First-principles data

DFT (r2SCAN) predicts that hexagonal HfBeSi [P6₃/mmc] (r2SCAN structure) has an a-axis ρ₀λ figure of merit in the constant-mean-free-path approximation of 41.3 ×10⁻¹⁶ Ω m², a (ρ₀λ)_c, constant mean free path of 38.8 ×10⁻¹⁶ Ω m² and a ρλ product (constant mean free path, from the direction-averaged conductivity) of 40.5 ×10⁻¹⁶ Ω m².
LAK predicts that LiIn [Fd-3m] (r2SCAN structure) (remark: the lattice has imaginary phonons at 295 K in one or more functionals) has a resistivity–mean free path product, constant-λ approximation of 43.5 ×10⁻¹⁶ Ω m².